DFT results

compound, symmetry, system, functional, remark, distance between the Ti-Al neighbours that the load stretches most (at 35% tensile strain) [Å], distance between the Ti-Al neighbours that the load stretches most (at 37.5% tensile strain) [Å], distance between the Ti-Al neighbours that the load stretches most (at 40% tensile strain) [Å], distance between the Ti-Al neighbours that the load stretches most (at 42.5% tensile strain) [Å]
TiAl, "P4/mmm, tetragonal", "L1₀, constant hydrostatic pressure of −2 GPa, tensile loading along [001], remaining stress components relaxed, stress and strain relative to the hydrostatically stretched reference", DFT (r2SCAN), past the first instability in r2SCAN, 3.347, 3.388, 3.429, 3.471